Simulation summary

[mBEEF] Hf3ZrC4 (Pm-3m), neutral Hf vacancy (VHf), 32-atom cell, μ_i = μ_i(pure element) (remark: doubtful: it includes the strain energy of another functional's geometry): defect formation energy = 9.27 eV
[DFT (r2SCAN)] CoAsO4 (Imma), Sn atom occupying an As lattice site (SnAs), 1/4 substitution: lattice constant a = 5.808 Å, lattice constant b = 5.594 Å, lattice constant c = 8.049 Å, mean distance from the doped site to its 6 nearest neighbours = 2.074 Å, change in volume per atom = 4.567 %
[hybrid DFT (HSE06)] RuCo2Ni3Al6 (P2/m): net moment = 0.16 μB/atom
[GAM] BaNiZnGe2 (F222): computed band gap = 0.00 eV
[DFT-PBEsol] W (tungsten), Cd substitutional (CdW), 1/32 substitution: substitution energy = 2.06 eV
[DFT-PBEsol] HfZr3C2S2 (P3m1), Br substituting for S (next to 3 Hf and 3 Zr), 1 in 8: substitution energy = 2.13 eV
[DFT-PBEsol] (001)-oriented Co2Al3 surface (I4/mmm), 14.1 Å thick film: surface energy = 1.51 J/m2
[hybrid DFT (HSE06)] SiSn (Fmmm), neutral Sn vacancy (VSn), tin-rich, 32 atoms/cell (remark: doubtful: it includes the strain energy of another functional's geometry): defect formation energy = 1.95 eV